First-principles data

| crystal | system | functional | remark | C_Q(¹⁷O) [MHz] |
|---|---|---|---|---|
| a-InGaZnO4 at a low density of 5.24 g/cm³ | O atom (bonded to 1 In and 2 Ga at 1.88 to 2.10 Å), defect-free, quenched sample 5 | r2SCAN with semicore states | such values missed their lab check; a learned potential made the glass | 3.05 |